Calculated properties

- SiH4(ads) on (Ni,Si)-terminated NiSi(111) with Cl preadsorbed at 6.9 nm⁻², supercell area of 1.16 nm²: rev-vdW-DF2 net Bader charge of the adsorbate 0.11 e, adsorbate-induced work function change -0.31 eV, maximum harmonic vibrational wavenumber of the adsorbate 2229 1/cm
- fivefold site of GaF3(01-12), reaction Ga* + F* + Hacnac(g) → Ga(acnac)* + HF(g) (acnac = 4-iminopent-2-en-2-olate) at a top Ga atom (originally bonded to 5 F), 2.01 nm² supercell: r2SCAN+rVV10 (remark: not checked against measurements) reaction energy of the ligand's uptake -1.33 eV
- amorphous multicomponent oxide with In, Ga and Zn cations in a mole ratio of 1:2:1, O atom (neighbours Zn at 1.93 Å (which has 4 O), Ga at 1.96 Å (4 O), In at 2.14 Å (5 O), In at 2.58 Å (6 O); 2.04 Å from the defect) at an O vacancy with one H 3.9 Å away (charge -1; as H on metal; the missing O was bonded to 1 In, 2 Ga and 1 Zn; the metals nearest to the vacant site are Ga at 1.8 Å, In at 2.0 Å, In at 2.2 Å, Zn at 2.5 Å and In at 3.2 Å): DFT (r2SCAN) (remark: not checked against measurements; a learned potential made the glass; the structure isn't a minimum in HSE06; metals trap two of the electrons, and in HSE06 such forms are almost never as stable as charge +1; without the cell's charged background, about 0.2 eV higher per unit of positive charge; with the core hole its sign may differ) O 1s binding energy shift in the initial-state approximation, relative to the O mean in the pristine film -0.57 eV, O 1s BE shift (initial state only, same atom, defective minus pristine) -0.63 eV
- amorphous In-Ga oxide (In:Ga = 1:5), O atom (neighbours Ga at 1.95 Å (which has 4 O), Ga at 1.98 Å (5 O), Ga at 2.01 Å (5 O), Ga at 2.27 Å (5 O); 3.87 Å from the defect) at an O vacancy (charge +2; the missing O was bonded to 1 In and 2 Ga; nearest metals Ga at 2.4 Å, Ga at 2.6 Å, In at 2.6 Å, In at 3.0 Å and Ga at 3.1 Å): r2SCAN with a full core hole (remark: such values missed their lab check; a learned potential made the glass; includes a lasting rearrangement of the glass) defect-induced shift of the same atom's O K-edge onset 0.43 eV, shift of the intensity-weighted mean energy of the O K-edge absorption vs. the same atom with the defect absent -0.58 eV
- a Si dangling bond (backed by one Ge, one O and one Si) near the interface of SiO2 on Si0.5Ge0.5(001) strained to Si, 0.7 Å into the Si0.5Ge0.5 from interface 2, total charge -1, reaction: Si-H + H in a bond of the channel → bare Si + H2: r2SCAN + transition-state theory with a kT/h prefactor (remark: one path at one site in one model; the bonds that change differ from those named; the same calculation in HSE06 missed its lab check) log10(k_forward [s⁻¹]), ZPE included, at 125 °C -0.3, log10(k_forward [s⁻¹]), ZPE included, at 400 °C 5.3
- OH-terminated m-ZrO2(-111) (4.5 bridging OH nm⁻²), N atom (bonded to 2 C, and to Zr of the surface) of intact adsorbed imidazole, surface coverage 0.75 nm⁻²: PBEsol ΔSCF on r2SCAN+rVV10 geometries (remark: not checked against measurements) core-level N 1s binding-energy shift (relative to N bonded to 2 C in gaseous imidazole) -0.02 eV
- 4H-carborundum in P63mc, P_C-Ti_Si pair, 4H polytype, charge 0, spin 1/2, on the quasi-cubic site of C and the quasi-cubic site of Si, about Cs symmetry, nucleus: Ti with 4 C at 1.97 to 2.40 Å, 1 P at 2.36 Å and 1 Si at 2.63 Å, part of the defect and with the most spin: DD-PBE0 on HSE06 geometries (remark: not fully relaxed) Voronoi spin population of the atom 0.665 electrons
- second intermediate in the aqueous oxidation of the Ge-Ge bond of GeH(OH)2-GeH3 (a cluster model of germanium) by H2SO5, 3 further explicit waters, etchant at 1 mol/L, its parts already together, multistep oxidation; at this point: adduct: B3LYP-D4/C-PCM r(Ge–Ge_leaving) 2.442 Å
- non-crystalline As2Se3, reaction Se-Se + H2O → Se-OH + H-Se of one molecule with one Se-Se bond, lowest among the bonds of this kind examined: r2SCAN on r2SCAN+rVV10 geometries (remark: the same calculation in r2SCAN+rVV10 missed its lab check on reaction energies; a learned potential made the glass) ΔEr with respect to the isolated gas molecule and the empty glass host (exothermic if < 0) 1.10 eV
- antipolar orthorhombic (Pbca) Hf0.5Zr0.5O2 with Se on 1.56% of the anion sites, stress-free, one quasi-random Hf16Zr16O63Se cell: HSE06 on r2SCAN+rVV10 geometries (remark: not checked against measurements) shift of the highest occupied level from its position in the polar Pca2_1 phase, using anion alignment 0.11 eV, ΔE_CBM vs polar Pca21 phase (anion alignment) -0.02 eV
- polar orthorhombic (Pca21) Hf0.5Zr0.5O2 with Y on 6.25% of the cation sites and W on 3.12% of the cation sites, zero stress, one Zr15Hf14Y2WO64 SQS supercell, coherent switching, oxygen moving across the cation planes, Pbcm pathway: HSE06 on r2SCAN+rVV10 geometries (remark: not checked against measurements) energy barrier to polarisation reversal, ΔEb 178.9 meV per formula unit
- H-Ge(110) surface with each top Ge atom singly terminated, etch step (*Ge)(*GeH)Ge(OH)2 + H2O(g) + H2O(g) → (*Ge)Ge(OH)3 + *GeH2 + H2O(g) (H2O breaking the Ge-Ge chain bond, with a second H2O as the proton's relay; once the site has reacted with 1 H2O), cell area 1.36 nm²: HSE06-D3(BJ)//r2SCAN+rVV10 (remark: not checked against measurements) E_coads (both molecules before reaction, negative when bound) -0.91 eV, reaction energy ΔEr (free reactants → free products) 0.65 eV, overall reaction energy at the best site identified (reactants and products both separated) 0.58 eV, reaction energy from separated reactants to adsorbed products 0.33 eV, energy required to desorb the volatile reaction product 0.33 eV
- Ru-site Li in amorphous Ru46W28N26, averaged over the different sites: PBEsol on r2SCAN geometries (remark: not checked against measurements; a learned potential made the glass; only 2 sites gave a value) substitution energy relative to bulk Li and bulk Ru 0.00 eV
- hafnon (hafnium(IV) silicate), Ge_Hf, net magnetization 1 μB (q = -1), 0 μB (q = -2): DFT (r2SCAN) (remark: one charge is never the lowest (negative U); such values missed their lab check) relaxation energy in charge state -1, from the equilibrium geometry of charge state -2 1.19 eV, Huang-Rhys parameter for charge state -1, from the relaxed geometry of charge state -2 30, energy of the effective phonon mode at charge -1, 1D configuration coordinate for the -1/-2 transition 33 meV, relaxation energy in charge state -2, from the equilibrium geometry of charge state -1 1.42 eV, Huang-Rhys parameter for charge state -2, from the relaxed geometry of charge state -1 41, energy of the effective phonon mode at charge -2, 1D configuration coordinate for the -1/-2 transition 29 meV
- GaP (gallium monophosphide) in F-43m, Zn on Ga's site at the P core of the 30° Shockley partial, Burgers vector 1/6⟨112⟩, line along ⟨110⟩, glide plane (111), core structure: glide set, with its core atoms paired along the line, one defect per 15.4 Å of line: dielectric-dependent r2SCAN hybrid on r2SCAN geometries (remark: the same calculation in r2SCAN missed its lab check in Si; includes the potential of a charged line, which depends on the cell) defect–dislocation binding energy for q = -1, positive for attraction 0.44 eV
- alpha-aluminum(III) oxide in R-3c, Ge_Al, net magnetization 1 μB (q = 0), 0 μB (q = -1): hybrid DFT (HSE06) (remark: one charge is never the lowest (negative U); such values missed their lab check) PL FWHM (0 K, electron capture, initial charge 0) 0.79 eV, full width at half maximum of the emission band at 0 K for hole capture at charge -1 0.73 eV
- monoclinic HfO2 in P21/c, Au on Hf's site, charge -3, Au relaxed off the site, like an interstitial beside a vacancy, no free-carrier scattering, 1e20 defects/cm³, averaged over directions: PBEsol (partly with r2SCAN force constants) + T-matrix and Boltzmann transport (remark: the same calculation in r2SCAN missed its lab check on dopants that give free carriers; the defect's scattering is probably a little low; the host's anharmonic force constants fit less well than usual) lattice thermal conductivity (T = 300 K, boundary mean free path Λb = 20 nm) 3.98 W/m·K, lattice thermal conductivity (T = 300 K, boundary mean free path Λb = 100 nm) 5.32 W/m·K, lattice thermal conductivity (T = 300 K, boundary mean free path Λb = 1000 nm) 6.95 W/m·K
- Ni2Si in Pnma, interstitial S, another low site, S next to 5 Ni and 2 Si, 1.54 Å from the nearest ideal Si site: r2SCAN+rVV10 on rescaled r2SCAN geometries (remark: not checked against measurements; the small cell strains the interstitial, raising its energy) energy relative to the most stable r2SCAN site (S with 4 Ni and 2 Si neighbors) excluding zero-point energy 0.08 eV
- polar o-phase (Pca21) Hf0.5Zr0.5O2 (001) film with 6 layers of metal ions and vacuum on both sides, polar axis c, Hf and Zr in alternate planes, 1×2 cell, with 2 × (OH⁻ added on the positive face and H⁺ added on the negative face), doped with 1 La for Hf and 1 interstitial H per 53 Å² cell, dopants in the middle layers: r2SCAN+rVV10 (remark: not checked against measurements; includes a lasting rearrangement of the host) mean change on doping in the bond vectors of cation layer 1, counted from the polarization's positive face 0.02 Å, mean change on doping in the bond vectors of cation layer 2, counted from the polarization's positive face 0.02 Å, mean change on doping in the bond vectors of cation layer 3, counted from the polarization's positive face 0.08 Å, mean change on doping in the bond vectors of cation layer 4, counted from the polarization's positive face 0.29 Å, mean change on doping in the bond vectors of cation layer 5, counted from the polarization's positive face 0.56 Å, mean change on doping in the bond vectors of cation layer 6, counted from the polarization's positive face 0.62 Å
- amorphous InGaZnO4 quenched at 3 K/ps, O atom (bonded to 1 In, 1 Ga and 1 Zn; 2.54 Å from the defect) at an O vacancy with one H 2.2 Å away (charge -1; as H on metal; the missing O was bonded to 1 In, 1 Ga and 2 Zn; the metals nearest to the vacant site are Ga at 1.7 Å, Zn at 1.8 Å, Zn at 2.3 Å, In at 2.4 Å and Zn at 2.9 Å): DFT (r2SCAN) (remark: not checked against measurements; a learned potential made the glass; metals trap two of the electrons, and in HSE06 such forms are almost never as stable as charge +1; without the cell's charged background, about 0.2 eV higher per unit of positive charge; with the core hole its sign may differ) O 1s binding energy shift in the initial-state approximation, relative to the O mean in the pristine film -0.44 eV, O 1s BE shift (initial state only, same atom, defective minus pristine) -0.18 eV
- Si3N4(0001) (β phase, NH2: 6.0 nm⁻², NH: 6.0 nm⁻²), O atom (in C5CrO5; bonded to C; 2.4 Å above the adsorbate-free surface's top heavy atom; one of 4 alike) of the adsorbed product of the step Cr(CO)6 → Cr(CO)5* + CO, surface coverage 0.67 nm⁻²: r2SCAN ΔSCF on r2SCAN+rVV10 geometries (remark: its lab check passed, but had no case like this; the product may have lower forms; less sure, as electrons probably drifted into a level that the hole pulls down) EB(O 1s) (adsorbate-free surface E_vac = 0, calibrated to one experimental line) 537.28 eV
- a-GaZnO (Ga:Zn = 2:1), H atom (neighbours Ga at 1.55 Å (which has 4 O); nearest O at 2.77 and 2.79 Å) at an O vacancy holding one H (charge +1; as H on metal; the missing O was bonded to 2 Ga and 1 Zn; nearest metals Ga at 1.7 Å, Zn at 3.0 Å, Ga at 3.0 Å, Ga at 3.2 Å and Ga at 3.5 Å): DFT (r2SCAN) (remark: such values missed their lab check, which had only other elements; a learned potential made the glass; includes a lasting rearrangement of the glass) C_Q(²H) 0.077 MHz, electric field gradient asymmetry parameter 0.01
- reaction Al(C2H5)(acac)* → Al(C2H5)* + acac* on Al/Cu-terminated η2-CuAl(001) (axes b < c < a), acac: acetylacetonate: r2SCAN+rVV10//rev-vdW-DF2 (remark: this method puts whole depositions too far uphill) reaction energy for separately adsorbed reactants and products 1.42 eV
- pristine GaN(10-10), F atom (bonded to Ga of the surface; F-surface Ga 1.75 Å) of reacted SF6 (split into F3S (on N), F (on N) and 2 × F (on Ga)), surface coverage 1.01 nm⁻²: r2SCAN+rVV10 (remark: other products may be lower) Δz above the uppermost heavy atom of the adsorbate-free surface 1.8 Å